ZnPb₂SnSe₂S₂ (space group #11) by AM05 → directionally averaged hole effective mass (harmonic mean) 0.186 m₀
perovskite BiInO₃ (space group #33), (0 1 0) surface, d_slab = 5.6 Å by PET-OMat-S (machine-learned potential) → γ_surf 0.53 J/m²
Sr₂FeO₃Cl (space group #129), O-site N (N_O) (next to 1 Fe), x_N = 16.7% by LDA+U → density of states within about 0.4 eV of the Fermi energy 0.141 states/eV per atom, spin polarisation in the vicinity of the Fermi level 99.34 %, total spin moment per cell 9 μB, largest atomic spin magnetic moment 4.081 μB
Hf₃Ir₃Co₃Al₂In (space group #44) by r2SCAN → calculated density 13.18 g/cc, ⟨d_NN⟩ 2.663 Å, cell length a 4.420 Å, unit-cell edge length b 13.26 Å, lattice constant c 6.270 Å, avg. distance from Al to its 8 NNs 2.680 Å